{"formula": "hexagonal La₅Sb₂As₂Te", "sg": "P6₃/mmc", "case": "without spin polarization", "xc": "r2SCAN", "average volume per atom [A^3/atom]": 33.0}
{"formula": "tetragonal Bi₂ZnBa", "sg": "I4/mmm", "xc": "r2SCAN+rVV10", "shear modulus of elasticity [GPa]": 23, "elastic modulus [GPa]": 59}
{"formula": "tetragonal CuTlF₃", "sg": "P4/mmm", "xc": "r2SCAN", "total magnetic moment per atom [μB per atom]": 0.20}
{"formula": "monoclinic AlLaKF₇", "sg": "P2₁", "xc": "r2SCANh", "calculated band gap [eV]": 8.87}
{"formula": "triclinic NiAlB₂O₆", "sg": "P1̄", "xc": "r2SCAN+U", "formation energy [eV per atom]": -2.39}
{"formula": "rhombohedral strontium silicofluoride (SrSiF₆)", "sg": "R3̄m", "xc": "r2SCAN", "mass density [g/cm^3]": 4.10, "decomposition energy (negative if stable) [meV atom⁻¹]": -106, "crystal binding energy relative to isolated atoms [eV per atom]": 5.28}
{"formula": "rhombohedral Al₃Li₃Te₂O₁₂", "sg": "R3", "xc": "r2SCAN", "total magnetic moment per atom [μB per atom]": 0.00}
{"formula": "Mg5ZnP2N2", "sg": "I422", "xc": "r2SCAN+rVV10", "mass density [g/cm^3]": 3.27, "decomposition energy (negative if stable) [meV atom⁻¹]": 87, "crystal binding energy relative to isolated atoms [eV per atom]": 3.52}
{"formula": "Cs2KP", "sg": "P63/mmc", "xc": "DD-RSH-CAM with spin-orbit coupling", "calculated excess of the smallest direct bandgap over the fundamental bandgap at the DD-RSH-CAM level [eV]": 0.19}
{"formula": "cubic PdAs", "sg": "Fm3̄m", "xc": "r2SCAN", "formation energy [eV per atom]": -0.11}
{"formula": "K2PtBr4", "sg": "P4/mmm", "xc": "HSE06+D3", "calculated band gap [eV]": 2.75}
{"formula": "orthorhombic BeB₇", "sg": "Ima2", "xc": "r2SCAN+rVV10", "mass density [g/cm^3]": 2.35, "decomposition energy (negative if stable) [meV atom⁻¹]": 15, "crystal binding energy relative to isolated atoms [eV per atom]": 6.07}